NH2 on α-cristobalite SiO2(101) with 4.9 OCH3/nm², coverage 0.61 per nm², reacted: split into CH4N (with CH3 from the surface, unbound) and H (on O), 1 N-H bond opened by RPBE-D3//r²SCAN+rVV10 (remark: not checked against measurements; other products may be lower) -> reactive adsorption energy from the gas (negative if exothermic) -1.04 eV
SiMe3F adsorbed on bare monoclinic HfO2(-111), coverage 0.76 per nm², reacted: split into SiC3H9 (on O) and F (on Hf), 1 Si-F bond opened by RPBE-D3//r²SCAN+rVV10 (remark: not checked against measurements; other products may be lower) -> reactive adsorption energy from the gas (negative if exothermic) -1.70 eV
CF2 on the GaN(10-10) surface, terminated by F on the outermost Ga and H on the outermost N, one per atom, coverage 1.01 per nm², reacted: CF3 (with F from the surface, on Ga) by RPBE-D3//r²SCAN+rVV10 (remark: not checked against measurements; other products may be lower) -> reactive adsorption energy from the gas (negative if exothermic) -1.15 eV
WF6 on clean tetragonal SrTiO3(001) with an outermost TiO2 layer, coverage 0.83 per nm², reacted: split into WOF5 (with O from the surface, on Ti) and F (on Sr and Ti), 1 W-F bond opened by RPBE-D3//r²SCAN+rVV10 (remark: not checked against measurements; the real surface's reconstruction is left out; other products may be lower) -> reactive adsorption energy from the gas (negative if exothermic) -2.46 eV
C2H4 adsorbed on Si(100)-(2×1), with one F on each dimer atom, coverage 0.85 per nm², reacted: 2 of its C on 1 Si, inserted into a surface bond, and in the surface 1 Si-Si bond opened by r²SCAN+rVV10 (remark: not checked against measurements; other products may be lower) -> reactive adsorption energy from the gas (negative if exothermic) -1.87 eV